DFT results

Q: What does PBE0-D3(BJ) give for gaseous ZnMe2(NHMe2)?
A: The magnitude of the dipole moment is 3.54 D, the energy of the highest occupied molecular orbital is -6.48 eV, the calculated E_gap (HOMO-LUMO) is 6.06 eV, the zero-point energy (ZPE) is 432.8 kJ/mol, the absolute entropy at 298 K (standard state) is 441 J/(mol K) and the harmonic frequency of the strongest IR band is 3006 cm-1.

Task: estimate the HSE06 result for V_O + 1H defect complex in low-density a-InGaZnO4, ρ = 4.75 g cm⁻³ (mean over 5 sites with 2 In + 1 Ga around the site) (remark: a learned potential made the glass; not checked against measurements; leaves out levels buried in the valence band; some of its traps are shallow in r2SCAN, and may ionise in a larger cell).
Answer: filled KS defect level referenced to the conduction-band minimum, charge -1 -0.56 eV